At the DFT-PBEsol level, Co-site Pb in L21 NbCo2Al (1-in-16 replacement) shows a density of states N(E) averaged over approximately EF ± 0.4 eV of 0.666 states/eV per atom, a spin polarization near EF of -18.87 %, a net spin magnetic moment per cell of 14.16 Bohr magnetons and a maximum site-projected spin moment of 1.002 Bohr magnetons. According to vdW-DF, Sc2AgGa in Fm-3m has a density of states N(E) averaged over approximately EF ± 0.4 eV of 0.836 states/eV per atom. According to r²SCAN+SOC, Al-site Ge in V7Al in R-3m (1-in-4 replacement) has a density of states N(E) averaged over approximately EF ± 0.4 eV of 1.236 states/eV per atom. According to SCAN+rVV10, Ti3TaAl2N2 in P3m1 has a density of states N(E) averaged over approximately EF ± 0.4 eV of 0.402 states/eV per atom. According to DFT-HSE06, TiMo3S2Te6 in P3m1 has a density of states N(E) averaged over approximately EF ± 0.4 eV of 0.155 states/eV per atom. At the BEEF-vdW level, Ti2Sn3S6Se4 in P-1 shows a density of states N(E) averaged over approximately EF ± 0.4 eV of 0.215 states/eV per atom. According to DFT-r2SCAN, SrFe2In3 in Cmcm (remark: not the ground state) has a density of states N(E) averaged over approximately EF ± 0.4 eV of 0.617 states/eV per atom, a spin polarization near EF of -42.83 % and a maximum site-projected spin moment of 2.837 Bohr magnetons. According to DFT (LDA), Sr2PdGa3 in P-6m2 has a density of states N(E) averaged over approximately EF ± 0.4 eV of 0.574 states/eV per atom. According to WC, Sn-site Ga in Ba3LaSn2O9 in P-3m1 (1-in-4 replacement) has a density of states N(E) averaged over approximately EF ± 0.4 eV of 0.725 states/eV per atom. According to vdW-DF3-opt1, ZrTi3Ge2 in I4mm has a density of states N(E) averaged over approximately EF ± 0.4 eV of 0.984 states/eV per atom. At the DFT-PBEsol level, Zr-site Nb in Sc3ZrSn2 in P-4m2 (1-in-4 replacement) shows a density of states N(E) averaged over approximately EF ± 0.4 eV of 0.843 states/eV per atom. At the LAK level, Al-site In (site 2 of 2) in Al4Zr2C5 in R-3m (25% In-doped) shows a density of states N(E) averaged over approximately EF ± 0.4 eV of 0.117 states/eV per atom. At the DFT-r2SCAN level, Sb-site Ga in AmSb in R-3m (1-in-14 replacement) (remark: doubtful) shows a density of states N(E) averaged over approximately EF ± 0.4 eV of 1.891 states/eV per atom. According to GAM, a neutral Ag-on-Mg antisite (site 2 of 2) in Mg3AgIn12 in P4/mmm (32-atom cell) has a density of states N(E) averaged over approximately EF ± 0.4 eV of 0.434 states/eV per atom. According to DFT-HSE06, a neutral Mn vacancy in MnNi2Al4 in R-3m (28-atom cell) has a density of states N(E) averaged over approximately EF ± 0.4 eV of 0.234 states/eV per atom, a spin polarization near EF of 16.40 %, a net spin magnetic moment per cell of 9.733 Bohr magnetons and a maximum site-projected spin moment of 3.715 Bohr magnetons. According to BEEF-vdW, the neutral N self-interstitial in Hf6TiN7 in R-3 (periodic cell with 28 atoms) has a density of states N(E) averaged over approximately EF ± 0.4 eV of 0.293 states/eV per atom. At the HSEsol level, WTi2C2Si in P63/mmc shows a density of states N(E) averaged over approximately EF ± 0.4 eV of 0.345 states/eV per atom. According to DFT-PBEsol, TaVCo in P4/nbm has a density of states N(E) averaged over approximately EF ± 0.4 eV of 1.092 states/eV per atom. At the DFT-HSE06 level, MgRh2PdB in P4/mmm shows a density of states N(E) averaged over approximately EF ± 0.4 eV of 0.607 states/eV per atom. At the DFT-r2SCAN level, Ca-site Hf in CaLaAl2Si2 in P-3m1 (1-in-4 replacement) shows a density of states N(E) averaged over approximately EF ± 0.4 eV of 0.341 states/eV per atom. At the DFT-r2SCAN level, MgLa2Pt3Sn4 in P-4m2 shows a density of states N(E) averaged over approximately EF ± 0.4 eV of 0.373 states/eV per atom. According to DFT-r2SCAN, Al-site Pb in L12 TiAl3 (1-in-24 replacement) has a density of states N(E) averaged over approximately EF ± 0.4 eV of 0.542 states/eV per atom. At the DFT-PBEsol level, TiTa2NbCo8 in Pmm2 shows a density of states N(E) averaged over approximately EF ± 0.4 eV of 1.421 states/eV per atom, a spin polarization near EF of -9.69 % and a maximum site-projected spin moment of 0.343 Bohr magnetons. According to DFT-HSE06, Sn-site Mg in cubic Nb3Sn (1-in-8 replacement) has a density of states N(E) averaged over approximately EF ± 0.4 eV of 0.944 states/eV per atom.